Computed values

According to r²SCAN, layered hexagonal (held flat) GaN with Zn on 8.33% of the cation sites and Zr on 8.33% of the cation sites (clamped to the wurtzite phase's (0001) plane at +2% biaxial strain, one quasi-random Ga40Zn4Zr4N48 cell) (remark: not checked against measurements) has an a-axis lattice parameter of 3.295 Å and a unit-cell parameter c of 4.887 Å. At the GGA-PBEsol level, (100) cleavage through a layer of substitutional Al on Fe sites in Fe (elemental iron) (space group Im3̄m) (3.22 Al atoms/nm² (1 per 4 primitive surface cells), charge-neutral supercell, cleaved between atomic layers 1.39 Å apart) (remark: not checked against measurements) shows a change in rigid work of separation per Al atom relative to the pure crystal of -0.91 eV, a σ_max of the rigid traction–separation curve of 37.4 GPa and a relative change in maximum cleavage stress compared with the pristine crystal of -8.8 %. At the r²SCAN+rVV10 level, interstitial N at the coincidence interface of B20 CoSi(001) with two sheets of graphene (one solute atom per 0.77 nm², matched at 4:15 surface cells, rotated by 15°, graphene strained by 0.8% and -3%) (remark: not checked against measurements; an idealized interface, with no sites tried inside the graphene; r2SCAN probably overstates its magnetism; may not be fully relaxed; the host has moments that may be an artifact; the interface was relaxed in a higher electronic state) shows an energy of the solute at its most stable segregation site minus that at an interstitial site in bulk CoSi of -3.04 eV. At the GGA-PBEsol level, the band of the C-H stretch of CH bonded to two C (2 modes per cell) at the reacting site after the step aniline → NHPh* + H* (aniline dissociates at a bond to H) on bare Co(0001) (0.8 nm² cell) (remark: the product may have lower forms) shows a mean bond distance of the stretching bonds of 1.109 Å. According to HSE, an O vacancy with 2 Al substituting for 2 neighboring Hf near the a-HfO₂/a-In₂O₃ interface (at a depth of 2.0 Å in amorphous HfO₂ from interface 1) (remark: one site in one model; a metastable level; the defect moves or rebonds away from this site; includes a wider rearrangement of the stack; involves a charge at which the stack's own anions bond to each other; this method missed its lab check) has a (+2/+1) charge transition level above the VBM of amorphous In₂O₃ of 1.79 eV. At the RPBE level, titanium substituting for ruthenium at the Σ7 (321)[1̄11] symmetric tilt grain boundary in CsCl-type RuAl (one segregated atom for every 1.00 nm² of boundary) (remark: not checked against measurements) shows a change in Griffith work of interfacial separation per solute atom (Rice-Wang, negative if embrittling), solute kept at the site where cleavage finds it of 0.02 eV. At the r²SCAN with a full core hole level, an O atom (neighbours Zn at 1.98 Å (which has 4 O), Zn at 2.04 Å (4 O), In at 2.18 Å (5 O), In at 2.26 Å (5 O); 2.41 Å from the defect) at an O vacancy (charge +2; the missing O was bonded to 2 In and 1 Zn; nearest metals Zn at 2.2 Å, In at 2.6 Å, In at 2.6 Å, Zn at 2.9 Å and In at 3.1 Å) in amorphous In-Ga-Zn-O (In:Ga:Zn = 3:1:2) (broadened by 1 eV, energy scale aligned to the experimental peak of ZnO) (remark: not checked against measurements; a learned potential made the glass) shows a cross section at the 1st of 2 maxima in the O K-edge NEXAFS spectrum of 1.17 Mb and an O K-edge XANES peak height (absolute cross section, 2nd of 2 peaks) of 0.46 Mb. According to r²SCAN+rVV10, ZrO₂:Lu (Pca2₁, 6.25% cation-site substitution, 1.56% of O sites vacant for charge balance) (εxx = εyy = -2% referred to the polar phase's (001) plane, this phase's own lowest-energy orientation, one SQS realization, Zr₃₀Lu₂O₆₃) (remark: not checked against measurements) has an energy difference from the polar Pca2_1 film, E − E_film(Pca2_1) of -24.8 meV per formula unit. At the DD-r²SCAN level, germanium substituting for aluminum in alpha-aluminum(III) oxide (spin magnetic moments of 1 and 0 μB in charge states -2 and -3, respectively) (remark: one charge is never the lowest (negative U)) shows a (-2/-3) triple acceptor level above the valence band of 8.88 eV and a (-2/-3) triple acceptor level below the conduction band of 1.27 eV. According to r²SCAN, a Ga atom (bonded to 5 O; 3.94 Å from the defect) at interstitial H (charge -1; as H on metal; nearest metals In at 1.8 Å, In at 1.9 Å, In at 2.7 Å, In at 3.0 Å and Zn at 3.2 Å) in amorphous In-Ga-Zn-O (In:Ga:Zn = 3:2:1) (remark: not checked against measurements; a learned potential made the glass; usually not the lowest form at this charge; without the cell's charged background, about 0.2 eV higher per unit of positive charge; with the core hole its sign may differ) has an initial-state Ga 1s core-level binding energy shift relative to the Ga average in the defect-free film of -0.21 eV and a Ga 1s binding energy shift in the initial-state approximation, relative to the same atom without the defect of -0.19 eV. At the ωB97X-D3(BJ) level, the Ru(CH₃)₃Cl···Al(CH₃)₂Cl product complex formed by gas-phase ligand exchange between Ru(CH₃)₂Cl₂ and Al(CH₃)₃ (total spin 1) shows a r_Ru–Cl (bond cleaved in the reaction) of 2.51 Å, a Mayer bond order of the Ru–Cl bond broken in the reaction of 0.48, a r_Al–C (bond cleaved in the reaction) of 4.16 Å, a Mayer bond order of the Al–C bond broken in the reaction of 0.00, a distance between the Ru and C atoms that become bonded in the reaction of 2.00 Å and a Mayer bond order of the Ru–C bond formed in the reaction of 1.11. At the ωB97X-D3(BJ) level, the reactant complex of the gas-phase protolysis WBr5 + HCOOH → W(HCOO)Br4 + HBr (doublet) shows a r_W–Br (bond cleaved in the reaction) of 2.54 Å, a Mayer bond order of the W–Br bond broken in the reaction of 0.84, a r_H–O (bond cleaved in the reaction) of 1.00 Å, a Mayer bond order of the H–O bond broken in the reaction of 0.85, a distance between the W and O atoms that become bonded in the reaction of 2.23 Å and a Mayer bond order of the W–O bond formed in the reaction of 0.37. At the r²SCAN level, the 19 non-hydroxyl O atoms (those within 4 Å of the defect) at an O vacancy holding two H (charge +2; as one H on metal and a hydroxyl; the missing O was bonded to 2 Ga and 1 Zn; nearest metals Ga at 1.7 Å, Zn at 2.0 Å, Ga at 2.9 Å, Zn at 3.0 Å and Ga at 3.3 Å) in amorphous gallium zinc oxide with an atomic Ga:Zn ratio of 1:5 (remark: not checked against measurements; a learned potential made the glass; without the cell's charged background, about 0.2 eV higher per unit of positive charge) shows a mean initial-state ΔEB(O 1s) relative to the same atoms with no defect of 0.23 eV. According to r²SCAN on r²SCAN+rVV10 geometries, a C atom (in C16H40N4Ta; bonded to 3 H and C; one of 9 alike) of reacted Ta(NtBu)(NEt2)3 (turned into C16H40N4Ta (with H from the slab, on O)) on monoclinic HfO₂(1̄11) hydroxylated to 2.3 bridged and 2.3 terminal OH groups/nm² (at a coverage of 0.57/nm²) (remark: other products may be lower) has a Q_Bader of C (ground state) of -0.02 e, a Bader charge on core-ionised C, counting the hole's positive charge of -1.09 e, a gain in QTAIM electron population of the adsorbate due to the core hole (exaggerates the charge transfer) of 0.09 and a CLS_max − CLS_min for C 1s over like atoms (initial state) of 0.74 eV. According to ωB97M-V//r²SCAN+rVV10 with a CCSD(T) cluster correction, the etch step (*O)2Si(OH)2 + HF(g) + NH3(g) → (*O)SiF(OH)2 + *OH + NH3(g) (HF breaking the Si-O back bond, with NH3 as the proton's relay) on amorphous SiO₂ surface with 4.1 OH nm⁻² (Si site with initial Si–O bond lengths of 1.60, 1.63, 1.64 and 1.64 Å, cell area 1.45 nm²) (remark: not checked against measurements; one patch of a glass that a learned potential made; one site of one small amorphous model; the surface is metastable, as it has a lower form) has a reaction energy ΔE = E(separated products) − E(separated reactants) of -0.49 eV and a reaction energy before product desorption, relative to the separated reactants of -1.15 eV. At the rev-vdW-DF2 level, the loss of one O atom from adsorbed POF₃ to the Pt(111) surface, leaving PF₃* and O* (remark: the barrier may be too low, as DFT didn't follow the whole path) shows an O-P bond length in the transition state (breaking bond) of 2.55 Å, a TS imaginary mode frequency with a frozen slab (absolute value) of 6 cm-1, a net Bader charge of the adsorbate at the transition state of -0.41 e and a ZPE difference between transition state and initial state of -0.05 eV. At the optB86b-vdW on r²SCAN geometries level, gallium diffusion via vacancies in ZrB₂ (zirconium boride) (space group P6/mmm) (substituting for Zr, as a complex with a vacant Zr site) (remark: not checked against measurements; may not be converged with the cell's size) shows a solute–vacancy binding energy (positive = attractive) of 0.35 eV. According to HSE, selenium substituting for oxygen in beta-gallium sesquioxide (charge +3, spin 1/2, on the O site with 3 Ga at a mean 1.91 Å, about C1 symmetry, nucleus: O with 3 Ga at 1.85 to 1.97 Å, 2.95 Å from the atom with the most spin) (remark: this charge is never the stable one) has a ¹⁷O principal hyperfine coupling constant (smallest in magnitude) of -9.77 MHz, a ¹⁷O principal hyperfine coupling constant (middle by magnitude) of -9.91 MHz, a ¹⁷O HFC principal value Aii (greatest in magnitude) of -38.3 MHz and a core-polarization contribution to the ¹⁷O isotropic hyperfine coupling constant of 7.72 MHz. At the HISS level, interstitial H near the interface of Hf0.5Zr0.5O2/SiO2 on Si(001) (3.1 Å into the amorphous Hf0.5Zr0.5O2 from interface 2, the first interface of SiO2 with Hf0.5Zr0.5O2, bonded to 1 O at charge +1, bonded to 2 Hf + 1 Zr at charge -1) (remark: one site in one model; shallow levels aren't counted) shows a thermodynamically stable charge state with the Fermi level at the Si valence band maximum of 1 e and a stable charge state at the Si CBM of -1 e. At the RPBE//rev-vdW-DF2 level, acac dissociation from adsorbed Al(acac)I2 to AlI₂* + acac* on Al-terminated NiAl(100) (acac: acetylacetonate) (remark: a lower path, on which other bonds change too, may exist; only an estimate, as no saddle converged) shows a barrier height from the adsorbed reactant to the transition state of 0.95 eV and an ETS − E(gas-phase reactant) of -0.76 eV. According to rev-vdW-DF2, the band of the O-H stretch of weakly hydrogen-bonded OH bonded to Al (4 modes per cell) at the reacting site before the step O-H* + HfCl4 → O-HfCl3* + HCl on AlN(10-10), with one OH on each top Al and one H on each top N (0.9 nm² cell) (remark: not checked against measurements) has an out-of-plane IR intensity per cell of 51 km/mol. According to r²SCAN+rVV10, a freestanding MoSi₂N₄ monolayer with one inner N atom replaced by C (remark: a shallow level, mostly set by the cell's size; depends on the cell's size; such values missed their lab check) has a (0/-1) acceptor level above the valence band of 0.42 eV, a (0/-1) acceptor level below the conduction band of 1.48 eV and a charge-state transition energy E(0/-1) on the absolute vacuum scale of -5.05 eV. At the ωB97M-V//ωB97X-D3(BJ) level, the initial complex formed between MoO₂(CH₃O)Cl and CH₃OH in the gas phase before protolytic cleavage to MoO₂(CH₃O)₂ and HCl (calculated as a singlet) (remark: not checked against measurements) shows a H − H(separated reactants) at 298 K of -45.9 kJ mol⁻¹. According to optB86b-vdW, a bilayer of PtSSe (Se-Pt-S from the bottom) on HfS2 in AbC BcA stacking (sites lettered from the bottom, anions in capitals, strained to a common lattice) (remark: not checked against measurements) has a potential step (top vacuum minus bottom vacuum) of -673.6 mV, an interlayer shear mode frequency in the rigid-layer approximation of 12.2 cm-1 and an interlayer breathing frequency ωLB in the rigid-layer model of 28.5 cm-1. According to HSE06 on r²SCAN geometries, an In atom (bonded to 5 O at 2.10 to 2.20 Å) in In₂O₃ (amorphous) (pristine structure from quench run 7) (remark: such values missed their lab check, which had only other elements; a learned potential made the glass) has a QCC C_Q for In-115 of 164 MHz. According to RPBE//r²SCAN+rVV10, the etch step *NH + HF(g) → F (on 1 Zr) + *NH-H (HF splitting its H-F bond; once the site has reacted with 1 HF) on clean ZrN(100) (1.36 nm² supercell) (remark: not checked against measurements; a barrierless path may exist) has an E(TS) − E(adsorbed state) of 0.66 eV, a saddle-point energy relative to the separated reactants of -0.12 eV and a barrier height for the reverse reaction of 1.76 eV. At the PBEsol on rescaled r²SCAN geometries level, a freestanding NW (wire axis ∥ [100], D = 0.57 nm) of W₂N (ditungsten nitride) (space group I4₁/amd) (longitudinal transport at 300 K, one 9-atom W₆N₃ unit per period) (remark: not checked against measurements; partly reconstructed from the ideal cut) shows a G_ball (ΔEF = -0.2 eV) of 1.73 G₀, a G_ball (ΔEF = -0.1 eV) of 0.975 G₀, a G_ball (ΔEF = +0.1 eV) of 1.32 G₀ and a G_ball (ΔEF = +0.2 eV) of 1.01 G₀. According to BEEF-vdW on rev-vdW-DF2 geometries, an ordered monolayer of the alkene C14H28 (Ge-H* + R-CH=CH2 → Ge-CH2CH2R*, R = dodecyl) on Ge(111), with one H on each top Ge atom (remark: not checked against measurements; a small difference, which magnifies errors) has an incremental reaction energy per added molecule (3.61 → 4.81 nm⁻², negative if exothermic) of -1.8 eV. According to HSE, aluminum substituting for silicon neighboring scandium substituting for silicon in 4H-carborundum (ground-state structure at each charge state q) (remark: the spin is unsure; not checked against measurements) has a (0/-1) acceptor level above the valence band of 0.35 eV, a linear pressure coefficient of ε(0/-1) − E_VBM of 3 meV/GPa and a pressure dependence of the (0/-1) level depth below EC, d(EC − ET)/dP of -1 meV/GPa. At the GGA-PBEsol level, the band of the symmetric N-H stretch of weakly hydrogen-bonded NH2 bonded to Hf and Si (one mode per cell) at the reacting site before the step N-HfCl3* + N2H4 → N-HfCl2(NHNH2)* + HCl (earlier: HfCl4 binds at N-H and loses Cl as HCl) on β-Si₃N₄(0001) surface terminated with 6.0 NH₂ and 6.0 NH per nm² (1.5 nm² surface cell) shows a mean bond distance of the stretching bonds of 1.027 Å. At the HSE06 on r²SCAN geometries level, a Ga atom (bonded to 5 O; to 4 O without the defect; 2.64 Å from the defect) at interstitial H (charge -1; as a hydroxyl; nearest metals Ga at 2.4 Å, In at 2.6 Å, Ga at 2.6 Å, Ga at 2.9 Å and In at 3.2 Å) in amorphous In-Ga oxide (In:Ga = 1:5) (remark: such values missed their lab check; a learned potential made the glass; metals trap two of the electrons, and in HSE06 such forms are almost never as stable as charge +1; includes a lasting rearrangement of the glass) shows a NQCC C_Q for Ga-71 of 13.4 MHz. At the r²SCAN molecular dynamics level, the recoil ejection of Cl from the surface of clean amorphous InGaZnO₄ after addition of HCl at 6.0 nm⁻² (Cl recoil perpendicular to and away from the surface, site 0.59 Å below the outermost atom, 1 Cl–Zn surface bond, cell area 1.16 nm², 0 K) (remark: not checked against measurements; a learned potential made the glass) shows an est. post-escape outward K.E. of Cl (recoil energy 5.093 eV) of 0.14 eV and an est. post-escape outward K.E. of Cl (recoil energy 6.928 eV) of 2.06 eV.